Calculated properties

compound & space group & case & lab value & functional & remark & result \\
\hline
TiHf2C2N & P3m1 & P substituting for C (next to 3 Hf and 3 Ti), 1 in 8 & - & r²SCAN & - & D(E) averaged from about 0.4 eV below to about 0.4 eV above E_F 0.270 states/eV per atom \\
Pd & Fm-3m & W substituting for Pd, 1 in 27 & - & rMS-RPBEl & - & D(E) averaged from about 0.4 eV below to about 0.4 eV above E_F 1.355 states/eV per atom \\
orthorhombic MnAl6 & - & substitutional cadmium on the manganese site (Cd_Mn), sublattice concentration 1/6 & - & GGA-PBEsol & - & D(E) averaged from about 0.4 eV below to about 0.4 eV above E_F 0.357 states/eV per atom \\
La2ScPt4Ga3 & P-4m2 & neutral Pt vacancy (site 2 of 3), 30-atom cell & - & GGA-PBEsol & - & D(E) averaged from about 0.4 eV below to about 0.4 eV above E_F 0.673 states/eV per atom \\
TiNb2Mo5 & I4/mmm & V substituting for Ti, 1 in 4 & - & GGA-PBEsol & - & D(E) averaged from about 0.4 eV below to about 0.4 eV above E_F 0.719 states/eV per atom \\
Sr-Fe-Ga compound SrFeGa4 & Pmma, #51 & - & - & r²SCAN & - & D(E) averaged from about 0.4 eV below to about 0.4 eV above E_F 0.401 states/eV per atom; electron spin polarization in an energy window around E_F -34.67 %; largest single-site spin moment (m_max) 1.920 Bohr magnetons \\
sodium boride (Na3B20) & P2/m, #10 & substitutional carbon on the boron site (C_B) (site 2 of 6), sublattice concentration 1/40 & - & HISS & - & D(E) averaged from about 0.4 eV below to about 0.4 eV above E_F 0.030 states/eV per atom \\
Ti-Cu-Al compound TiCu2Al & P4mm, #99 & - & - & r²SCAN & - & D(E) averaged from about 0.4 eV below to about 0.4 eV above E_F 0.424 states/eV per atom \\
Au-Cu compound Au3Cu2 & R-3m, #166 & substitutional platinum on the gold site (Pt_Au) (next to 9 Au and 3 Cu), sublattice concentration 1/21 & - & r²SCAN & - & D(E) averaged from about 0.4 eV below to about 0.4 eV above E_F 0.294 states/eV per atom \\
Ni-Cu-Al compound Ni3Cu3Al2 & P3m1, #156 & - & - & BLYP & - & D(E) averaged from about 0.4 eV below to about 0.4 eV above E_F 0.768 states/eV per atom; electron spin polarization in an energy window around E_F -35.98 %; largest single-site spin moment (m_max) 0.581 Bohr magnetons \\
Zn-Ga compound Zn7Ga3 & P-1, #2 & neutral gallium on the zinc site (Ga_Zn) (site 3 of 4), 30-atom simulation cell & - & r2SCAN+SOC & - & D(E) averaged from about 0.4 eV below to about 0.4 eV above E_F 0.252 states/eV per atom \\
Au2Sb & P63/mmc & - & - & GGA-PBEsol & - & D(E) averaged from about 0.4 eV below to about 0.4 eV above E_F 0.376 states/eV per atom \\
Ti3AuC & Cmcm & - & - & r2SCAN+SOC & - & D(E) averaged from about 0.4 eV below to about 0.4 eV above E_F 0.692 states/eV per atom \\
V2Mo2Ge3Si5 & Amm2, #38 & substitutional manganese on the vanadium site (Mn_V) (next to 3 Ge and 7 Si), sublattice concentration 1/6 & - & r2SCAN+rVV10 & - & D(E) averaged from about 0.4 eV below to about 0.4 eV above E_F 0.314 states/eV per atom \\
β′-TiCu4 & - & - & - & GGA-PBEsol & doubtful: it relaxed to a cell whose proportions differ from the given one's by over 8% & D(E) averaged from about 0.4 eV below to about 0.4 eV above E_F 0.566 states/eV per atom \\
Ta4Nb4CN3 & P3m1, #156 & neutral nitrogen self-interstitial (N_i), 48-atom simulation cell & - & GGA-PBEsol & - & D(E) averaged from about 0.4 eV below to about 0.4 eV above E_F 0.416 states/eV per atom \\
Sr-Ir-Zn compound SrIr2Zn & R-3m, #166 & - & - & optPBE-vdW & - & D(E) averaged from about 0.4 eV below to about 0.4 eV above E_F 0.707 states/eV per atom \\
Ca3Mg3Pd5AuGa6 & P31m & far pair & - & r2SCAN+SOC & - & D(E) averaged from about 0.4 eV below to about 0.4 eV above E_F 0.375 states/eV per atom \\
D019 Ti3In & P6_3/mmc, #194 & substitutional palladium on the indium site (Pd_In), sublattice concentration 1/6 & - & HSE & - & D(E) averaged from about 0.4 eV below to about 0.4 eV above E_F 0.780 states/eV per atom \\
Nb-W-Mo compound NbW3Mo2 & P4/mmm, #123 & neutral vacant tungsten site (Va_W) (next to 4 Mo and 4 W), 24-atom simulation cell & - & DFT-LDA & - & D(E) averaged from about 0.4 eV below to about 0.4 eV above E_F 0.678 states/eV per atom \\
Ca-Y-Pd compound CaYPd6 & P-6m2, #187 & neutral calcium self-interstitial (Ca_i), 24-atom simulation cell & - & GGA-PBEsol & - & D(E) averaged from about 0.4 eV below to about 0.4 eV above E_F 0.424 states/eV per atom \\
Ru2CuAl3 & P4/mmm & neutral Al-on-Cu antisite, 24-atom cell & - & GGA-PBEsol & - & D(E) averaged from about 0.4 eV below to about 0.4 eV above E_F 0.365 states/eV per atom \\
Sc2Pt3IrGe4 & C222 & Sn substituting for Ge (site 1 of 3), 1 in 12 & - & TM & - & D(E) averaged from about 0.4 eV below to about 0.4 eV above E_F 0.444 states/eV per atom \\
L12 FePd3 & Pm-3m & - & ordered moment = 2.7 μB (Cu3Au type, for Fe) & HSE & - & D(E) averaged from about 0.4 eV below to about 0.4 eV above E_F 0.365 states/eV per atom; electron spin polarization in an energy window around E_F -39.78 %; largest single-site spin moment (m_max) 3.846 Bohr magnetons \\
Ni-Pt-Sn compound Ni5Pt3Sn8 & C2/m, #12 & - & - & BEEF-vdW & - & D(E) averaged from about 0.4 eV below to about 0.4 eV above E_F 0.426 states/eV per atom \\
Rh-Au-Cu compound RhAuCu14 & Amm2, #38 & neutral vacant copper site (Va_Cu) (site 7 of 7), 48-atom simulation cell & - & HSE & - & D(E) averaged from about 0.4 eV below to about 0.4 eV above E_F 0.268 states/eV per atom \\
Rh2PdAl3 & P4/mmm & - & - & DFT-LDA & - & D(E) averaged from about 0.4 eV below to about 0.4 eV above E_F 0.342 states/eV per atom \\
Si4C3Ge & Pm, #6 & neutral silicon on the germanium site (Si_Ge), 32-atom simulation cell & - & optB88-vdW & - & D(E) averaged from about 0.4 eV below to about 0.4 eV above E_F 0.095 states/eV per atom \\
VCrMnSi & F-43m & neutral Cr vacancy, 32-atom cell & - & OFR2 & doubtful & D(E) averaged from about 0.4 eV below to about 0.4 eV above E_F 0.522 states/eV per atom; electron spin polarization in an energy window around E_F -76.12 %; net spin magnetic moment per cell 15.98 Bohr magnetons; largest single-site spin moment (m_max) 1.761 Bohr magnetons \\
manganese iron indium nitride (Mn2FeInN) & P4/mmm, #123 & - & - & r²SCAN & - & D(E) averaged from about 0.4 eV below to about 0.4 eV above E_F 0.593 states/eV per atom; electron spin polarization in an energy window around E_F -42.98 %; largest single-site spin moment (m_max) 3.275 Bohr magnetons \\
tantalum niobium molybdenum carbide (Ta5Nb2MoC8) & C2/m, #12 & substitutional zirconium on the niobium site (Zr_Nb), sublattice concentration 1/4 & - & r²SCAN & - & D(E) averaged from about 0.4 eV below to about 0.4 eV above E_F 0.319 states/eV per atom \\
scandium platinum silicide (ScPt2Si2) & P4/nmm, #129 & substitutional tantalum on the scandium site (Ta_Sc), sublattice concentration 1/8 & - & HSEsol & - & D(E) averaged from about 0.4 eV below to about 0.4 eV above E_F 0.293 states/eV per atom \\